First-principles data

## low-density a-InGaZnO4 (ρ = 5.53 g/cm³), Ga atom (bonded to 4 O; 2.77 Å from the defect) at interstitial H (charge +1; as a hydroxyl; nearest metals Ga at 2.4 Å, In at 2.7 Å, Ga at 2.8 Å, Zn at 2.9 Å and In at 3.5 Å)
r2SCAN results
remark: not checked against measurements; a learned potential made the glass; without the cell's charged background, about 0.2 eV higher per unit of positive charge; with the core hole its sign may differ
initial-state gallium 1s core-electron binding energy minus its mean value in the film without defects: 0.14 eV
Ga 1s BE shift (initial state only, same atom, defective minus pristine): 0.10 eV